* c-BN, H_i defect, charge-neutral paramagnetic centers with 1 unpaired electron, N_def = 1×10^20 cm^-3: HSE06 (partly with r2SCAN force constants) + T-matrix and Boltzmann transport (remark: the same calculation in r2SCAN missed its lab check; leaves out scattering by the defect's spin or reorientation; from a small supercell, whose images affect the defect strongly) lattice thermal conductivity at 300 K with a boundary scattering length of 20 nm 61.0 W/(m K), lattice thermal conductivity at 300 K with a boundary scattering length of 100 nm 164 W/(m K), lattice thermal conductivity at 300 K with a boundary scattering length of 1000 nm 345 W/(m K)
* Mo(110) surface with a 1/2 ML (2×1) oxygen overlayer in threefold sites, O atom (bonded to C, and to Mo of the surface) of intact adsorbed CO2, adsorbed at an areal density of 0.89/nm²: r2SCAN ΔSCF on r2SCAN+rVV10 geometries (remark: not checked against measurements) O 1s core-level shift (CLS) from O bound to C in gas-phase CO2 after conversion to the vacuum scale by adding the adsorbate-free surface's work function -5.84 eV, ΔBE_initial(O 1s) vs. O bonded to C in CO2(g), with Φ of the adsorbate-free surface added -1.15 eV, final-state term of ΔBE(O 1s) vs. O bonded to C in gas-phase CO2, after adding the work function Φ of the adsorbate-free surface -4.69 eV
* Ga(NMe2)3 adsorbed on hydroxylated β-Ga2O3(010), with 5.8 terminal OH and 5.8 bridging OH per nm², non-dissociative adsorption, θ = 0.73 nm⁻²: r2SCAN+rVV10 (remark: at best metastable, as a reacted form is lower in r2SCAN+rVV10) d_min(N_ads-Ga_surf) 2.21 Å, d_min(Ga_ads-O_surf) 1.91 Å, minimum H-bond length, surface O-H···N (H···acceptor distance) 1.62 Å, largest adsorption-induced change in Ga-N bond length 0.152 Å, largest adsorption-induced change in C-N bond length 0.032 Å, largest adsorption-induced change in C-H bond length -0.010 Å
* H_i in a-InGaZnO4 (quench rate 3 K/ps), 168-atom model no. 2: HSE06 (remark: a learned potential made the glass; not checked against measurements; the RPA puts such levels lower in energy) (+1/-1) CTL below the CBM (minimum-energy site for each charge, hydridic H only at -1) -0.94 eV, (+1/-1) charge transition level below the conduction band minimum, between the most stable site of each charge state -0.73 eV
* amorphous InGaZnO_x (In/Ga/Zn molar ratio 5/1/6), O atom (bonded to 4 Zn at 1.91 to 2.11 Å), no defects, quench #4: HSE06 on r2SCAN geometries (remark: such values missed their lab check; a learned potential made the glass) ¹⁷O quadrupole coupling constant (C_Q) -2.03 MHz
* aqueous equilibrium [VOF3(H2O)]⁻ + F⁻ ⇌ [VOF4(H2O)]²⁻: ωB97M-V/SMD//B3LYP-D4 with 12 explicit outer waters (remark: this method missed its lab check; the method's mean absolute error on like measurements is 1.8 log units) decadic logarithm of the complexation constant at 25 °C 3.0, standard Gibbs free energy of reaction at 25 °C -17.3 kJ/mol
* InGaZnO4:Sb (R3m, 11.1% substitution on the Ga site, [Sb] = 1.4×10²¹ cm⁻³), gallium and zinc occupying different crystal layers, neutral dopant superlattice, r2SCAN cell parameters of the undoped host, SOC excluded: TASK on r2SCAN geometries (remark: not checked against measurements) shift of the valence band maximum on doping, referenced to the host atomic cores 0.011 eV, Bloch character retained by the valence band edge 98 %, VBM weight on Sb 0.1 %
* a-HfO2 (6.7 OH/nm²), reaction OH* + toluidine → C7H8N* + H2O (toluidine = p-toluidine), 1.19 nm² supercell, gas pressure 10 Pa: transition-state theory on ωB97M-V//r2SCAN+rVV10 (remark: r2SCAN+rVV10 missed its lab check on sticking probabilities; one patch of a glass that a learned potential made; with estimated vibrations) Arrhenius activation energy of the reaction from the adsorbed state at 250 °C 1.12 eV, log10 k_fwd (k_fwd in s⁻¹, adsorbed reactant) at 250 °C 2.0, log10(k_−1/s⁻¹) for the reverse step at 250 °C 12.8, log10 of the fraction of impinging molecules that react at 250 °C -6.5
* otherwise H-covered Si(110), band of the symmetric Si-H stretch of SiH3 bonded to Ge (one mode per cell) at the reacting site before the step SiH3* → SiH* + H2(g) (at two bonded surface atoms (Ge-SiH3 and Ge-H)), 1.3 nm² cell: rev-vdW-DF2 average bond length for the stretching mode 1.498 Å
* the aqueous cleavage of the Si-O bond of SiF3-OSi(OH)3 (a cluster model of SiO2) by H3PO4, 3 further explicit waters, etchant at 1 mol/L, associative path: PBE0-D3(BJ)/SMD//B3LYP-D4 (remark: this method missed its lab check) G(TS4) − G(separated reactants) for H transfer at 25 °C 43.1 kJ/mol, Gibbs free energy of the fourth intermediate (adduct) relative to the separated reactants at 25 °C 40.8 kJ/mol, free-energy difference at 25 °C (fifth transition state, with Si–O cleavage, minus separated reactants) 44.6 kJ/mol, G(product complex) − G(separated reactants) at 25 °C 12.6 kJ/mol
* Al(CH3CH(CH2)CH3)2F* → Al(CH3CH(CH2)CH3)2* + F* on the Al-terminated Al3Ti(110) surface: RPBE//rev-vdW-DF2 (remark: this method puts whole depositions too far uphill) ΔrE for separately adsorbed species 0.14 eV
* α-quartz SiO2, As_Si–B_Si complex, charge -1, spin 1/2, about C1 symmetry, nucleus: O with 1 B at 1.46 Å and 1 Si at 1.60 Å, 3.9 Å from the atom with the most spin: HSE06 (remark: this charge is never the stable one) ¹⁷O isotropic hyperfine coupling constant -5.20 MHz, ¹⁷O anisotropic HFCC A_aniso (A∥ = A_iso + 2A_aniso) -4.93 MHz, ¹⁷O CQ -5.74 MHz, EFG asymmetry parameter η 0.38, spin-up minus spin-down electron count in the atom's Voronoi cell 0.027 electrons, l = 0 projected spin population in the atom's PAW sphere 0.001 electrons